DFT results

Task: estimate the r2SCAN result for KMgZnBO3Br2 (R3).
Answer: V/N 23 Å³/atom

Task: estimate the PBEsol result for MoRu2Si (P4/mmm).
Answer: incompressibility 297 GPa

Q: What does HSE06+D3(BJ) give for Y4Se3SCl4 (Fmm2) (+0.75% shear strain between [100] and [001])?
A: The calculated energy gap is 3.3 eV.

Q: What does r2SCAN give for CaNiSn (P4/nmm, #129) (at the lattice parameters of CaNiGe)?
A: The lowest optical-branch frequency at the BZ center (negative for an imaginary mode) is 62.87 cm^-1.

Q: What does optB86b-vdW give for PtPd₆Cu (Fm3̄m, #225)?
A: The V/N is 15 Å³/atom.

Q: What does PBEsol give for EuCoGe₃ (I4mm, #107)?
A: The average DOS within approximately ±0.2 eV of the Fermi level is 0.924 states/eV per atom, the spin polarization ratio near the Fermi energy is 63.21 % and the largest local magnetic moment (spin contribution) is 6.649 Bohr magnetons.

Task: estimate the r2SCAN result for B7P3As2Sb2 (R3m).
Answer: calculated energy gap 0.4 eV

Task: estimate the HSE06 result for Mn₂CoAl (F4̄3m, #216) ((110) biaxial strain, ε = +1.5%) (remark: doubtful: the run may have ended in a false, metastable or unconverged electronic or spin state).
Answer: magnetic moment per atom 2.1 μ_B/atom
Experiment gives unstrained Mn2CoAl (inverse Heusler, F-43m) a saturation moment per atom of 0.487 μB (arc-melted).

Q: What does PBEsol give for Mn₆Se₄TeS (Cm, #8)?
A: The formation enthalpy is -0.2 eV/atom.

Task: estimate the optPBE-vdW result for TaNiAl (Imma).
Answer: average DOS within approximately ±0.2 eV of the Fermi level 0.948 states/eV per atom

Q: What does MACE-MPA-0 (machine-learned potential) give for Ba₃Mg₃AsP₂H₃ (R3, #146) (remark: without LO-TO splitting)?
A: The maximum zone-center phonon frequency (no LO-TO splitting) is 883 cm^-1.

Q: What does optB88-vdW give for Zr₂ZnAl (P4/mmm, #123)?
A: The average DOS within approximately ±0.2 eV of the Fermi level is 0.814 states/eV per atom and the average band velocity magnitude at E_F is 3.362 10⁵ m/s.